Computed values

otherwise clean Si₀.₅Ge₀.₅(001)-(2×1) coherently strained to Si (−2.0% strain), reaction PH* → P* + H* (decomposition of an adsorbed fragment; the group's H moves to a surface Ge atom that is bonded to its site) bridging neighbouring atoms of two dimers in one row (Si and Si), surface supercell of 2.36 nm²; r2SCAN+rVV10 (remark: one random arrangement of the alloy; the reference surface relaxed to a lower form); H-Ge distance at the transition state (a bond that the reaction forms): 1.70 Å; P-H distance at the transition state (a bond that the reaction breaks): 2.01 Å; lower bound on the transition state's imaginary frequency: 863 cm-1